Simulation summary

| Formula | Space group | System | Method | Result |
|---|---|---|---|---|
| rhombohedral Sc4Au3In | No. 166 | at 1.5 gigapascals | r2SCAN | lowest zone-center optical phonon frequency (negative if imaginary) 22.59 cm-1 |
| Sr2CaSb2 | Cmc21 | - | HSE06 | computed E_gap 1.7 eV |